Simulation summary

* O4TiV (space group I-4m2): DFT-LDA (remark: doubtful: it includes the strain energy of another functional's geometry) formation energy from the elements -3.04 eV atom⁻¹